Calculated properties

compound; symmetry; system; method; result
VWSi2C4; P3m1; -; PBEsol+DMFT; "largest lasting moment of a d shell in the paramagnet 0.105 μB; largest instantaneous moment of a d shell 1.674 μB; mass enhancement of the quasiparticles 1.052"
Hg4SiGe3Te4; P3m1; -; r²SCAN; volume 28.4 Å³ per atom
Ba3Ti2O7; I4/mmm; -; HSE; "density 6.073 g/cm³; mean distance to the nearest neighbour 2.166 Å; lattice constant a 3.991 Å; lattice constant c 21.28 Å; mean distance from the Ba site to its first shell of neighbours 2.803 Å"
AlInSe3SrTe; Aem2, #39; -; GGA-PBEsol; bulk modulus 29 GPa
SrCa2SnO (strontium calcium tin oxide); P4/mmm, #123; -; LAK; computed band gap 0.00 eV
intermetallic Mg4PtCu; I422, #97; -; PET-OMat-S (machine-learned potential); lowest optical phonon at the zone centre (negative if imaginary) 118.4 cm⁻¹
CsPb2RbSTe2; Cm, #8; shear strain of +5.4% between the [001] and [010] directions; r2SCANh; computed band gap 1.50 eV
intermetallic Ni2CuIn; I4/mmm, #139; -; GGA-PBEsol; phonon-limited resistivity at 300 K 4.4 μΩ cm